{"compound": "monoclinic Tl₂Y₂UTe₆", "space_group": "C2/m", "method": "r²SCAN+rVV10", "calculated energy band gap [eV]": 0.70}
{"compound": "trigonal AlPaVO₆", "space_group": "P312", "method": "HSE06", "calculated energy band gap [eV]": 2.75}
{"compound": "tetragonal La₅Bi₄Sb", "space_group": "I4/m", "method": "HSE06", "calculated energy band gap [eV]": 0.00}
{"compound": "monoclinic K₃Yb(PO₄)₂", "space_group": "C2/m", "method": "HSE06", "calculated energy band gap [eV]": 4.46}
{"compound": "Cs2PbBe2Se4", "space_group": "C2/m", "method": "HSE06", "calculated energy band gap [eV]": 1.78}
{"compound": "Ti3Ga2Al", "space_group": "Cmmm", "method": "r2SCAN", "calculated energy band gap [eV]": 0.00}
{"compound": "monoclinic La(SeO₃)₂", "space_group": "C2/c", "method": "r2SCAN", "calculated energy band gap [eV]": 0.00}
{"compound": "orthorhombic Ba₃InGaSi₂", "space_group": "Imm2", "method": "HSE06", "calculated energy band gap [eV]": 0.00}